{"compound": "Ag2SiSe3", "space_group": "Cc", "method": "r²SCAN", "electron band mass [m_0]": 0.13}
{"compound": "RbLiPb2S3", "space_group": "Cm", "method": "HSE06", "electron band mass [m_0]": 0.72}
{"compound": "PbMnZnF6", "space_group": "P312", "method": "PBEsol", "electron band mass [m_0]": 0.59}
{"compound": "t-ZrO2", "method": "r²SCAN", "electron band mass [m_0]": 0.83}
{"compound": "As4Se2S3", "space_group": "C2/c", "system": "-3.6% uniaxial strain along [100], other dimensions held", "method": "r²SCAN+rVV10", "electron band mass [m_0]": 0.53}
{"compound": "chalcopyrite ZnGeP2", "space_group": "I-42d", "system": "(110)-plane biaxial strain: -1%", "method": "HSE06", "remark": "doubtful", "electron band mass [m_0]": 0.33}
{"compound": "LiAgB2S4", "space_group": "I-4", "method": "PBEsol+D3(BJ)", "electron band mass [m_0]": 0.44}
{"compound": "MgBeSnPbP4", "space_group": "Aem2", "method": "PBEsol", "remark": "doubtful: the gap is so narrow that the bands may be inverted", "electron band mass [m_0]": 0.19}